1. intermetallic NiCu (Cmmm, #65): r2SCAN optical dielectric constant (real part, 633 nm) -11, dielectric loss factor ε″ at 633 nm wavelength 19
2. InSn4Se5 (Immm): r2SCAN+rVV10 optical dielectric constant (real part, 633 nm) 15, dielectric loss factor ε″ at 633 nm wavelength 29
3. RhPdGe (Pnma): r2SCAN optical dielectric constant (real part, 633 nm) 2.1, dielectric loss factor ε″ at 633 nm wavelength 21
4. YNi2IrB (yttrium nickel iridium boride) (P4/mmm, #123): r2SCAN optical dielectric constant (real part, 633 nm) 5.1, dielectric loss factor ε″ at 633 nm wavelength 22